r2SCAN meta-GGA gives NaCl-type YSe (-1.6% [001] uniaxial strain) a calculated band gap of 0.0 eV. In the lab, unstrained YSe (Fm-3m) shows a band gap of 0 eV (a metal, no gap). rev-vdW-DF2 predicts that Cu2 Te3 V1 [P2_1/m] has a calculated band gap of 0.0 eV. GGA-PBEsol gives C12H12Cl4N2Pt [P-1] a calculated band gap of 0.8 eV. DFT-LDA predicts that C1 Fe2 Sc2 Sn2 [C2/m] (spin-unpolarized) has a calculated band gap of 0.0 eV. PBEsol+DMFT predicts that F3 V1 [C2/m] has a calculated band gap of 2.3 eV. HSE06 hybrid DFT gives F6 Li2 Mo1 [P312] ((0001) in-plane biaxial strain of -0.5%) a calculated band gap of 0.0 eV. HSE12 predicts that ScYSe3 [P21/m] has a calculated band gap of 2.0 eV. r²SCAN0 predicts that C7H5P [Pc] (-0.5% [010] uniaxial strain) (remark: doubtful: the cell may not be fully relaxed) has a calculated band gap of 4.7 eV. GGA-PBEsol gives N1 Sn1 Y2 [P6_3/mmc] a calculated band gap of 0.0 eV. r2SCAN meta-GGA predicts that Ga1 In1 P2 [P3m1] ((0001) in-plane biaxial strain of -4.5%) has a calculated band gap of 1.0 eV. When unstrained Ga0.5In0.5P (alloy, F-43m) is measured, the band gap is 1.9 eV (298 K, direct, random alloy (disordered Ga/In)). HSE06 hybrid DFT predicts that Sc2CoGaGe [C2/m] (-4.5% uniaxial strain along [100], other dimensions held) has a calculated band gap of 0.0 eV. HSEsol gives O1 Sb2 Sr4 [I4mm] a calculated band gap of 1.5 eV. rVV10 gives As1 F1 O1 [Cc] a calculated band gap of 3.8 eV. DD-RSH-CAM gives As4 Rb4 Ti1 Zr1 [I222] a calculated band gap of 1.3 eV. WC predicts that Ni1 Ti7 [I4/mmm] has a calculated band gap of 0.0 eV. evGW@r²SCAN predicts that Ge2 O6 Sn3 Zn1 [P4mm] (P = 1 GPa) has a calculated band gap of 1.2 eV. GGA-PBEsol gives Y2Au6Al [C2/m] (remark: doubtful: it relaxed to a cell whose proportions differ from the given one's by over 8%) a calculated band gap of 0.0 eV. DFT-LDA predicts that Cd4Sn2S3Se3 [Cm] (on the lattice of Pb4Sn2S3Se3) (remark: doubtful: the cells may differ in a second way, such as a distortion that only some of them made, so their differences needn't come from the stated change) has a calculated band gap of 0.4 eV. MS1 gives VIr2 [Cmcm] a calculated band gap of 0.0 eV. HLE17 gives Co2 Ga1 Hf2 In1 Ir2 [P-4m2] (P-4m2 ordering, 100% unlike pairs) a calculated band gap of 0.0 eV. HSE06 hybrid DFT predicts that HfZr3Mo2Si4 [Amm2] (+1% biaxial strain in the (001) plane) has a calculated band gap of 0.0 eV. HSE06+D3(BJ) predicts that Nb1 S2 [R-3m] (-2% [11-20] uniaxial strain) has a calculated band gap of 0.0 eV. Measurements on unstrained Nb1 S2 (phase not stated) find a band gap of 0 eV (a metal, no gap). GGA-PBEsol gives NbCo4Mo5 [P4/mmm] a calculated band gap of 0.0 eV. HSE06+D3(BJ) predicts that C18H16S2 [P2_1/c] (P = 1.5 GPa) has a calculated band gap of 3.3 eV. r²SCANh gives F6 Li1 Rb2 Rh1 [Fm-3m] a calculated band gap of 3.7 eV. r2SCAN meta-GGA predicts that monoclinic AlNbO4 (-0.8% [010] uniaxial strain) has a calculated band gap of 4.0 eV. HSE06 hybrid DFT gives Cu1 Hf3 Pt1 Zr3 [R3] a calculated band gap of 0.0 eV. HSE06 hybrid DFT predicts that Cl6 Cu1 In1 Ti1 [P312] ((0001) in-plane biaxial strain of -1.5%) has a calculated band gap of 1.4 eV. GGA-PBEsol gives Al1 Cr4 Cu1 Se8 [F-43m] (+1% [110] uniaxial strain) a calculated band gap of 0.0 eV. HSE06 hybrid DFT predicts that TiIrCoPt [F-43m] (remark: doubtful) has a calculated band gap of 0.0 eV. r²SCAN+SOC gives V5AuC2 [Immm] a calculated band gap of 0.0 eV. HSE06 hybrid DFT predicts that Ag1 Fe4 Mn1 Se8 [F-43m] (remark: not the ground state) has a calculated band gap of 0.0 eV.